Computed values

At the PBE+D3(BJ) level, zirconium ditelluride (space group P63/mmc) shows an energy relative to the 1T phase of 122.6 meV/atom.
At the SevenNet-l3i5 (machine-learned potential) level, vanadium diselenide (space group Pa-3) (remark: doubtful: it includes the strain energy of another functional's geometry) shows an energy relative to the 1T phase of 175.8 meV/atom.
At the PBE+D3(BJ) level, tin(IV) selenide (space group Pa-3) shows an energy relative to the 1T phase of 199.3 meV/atom.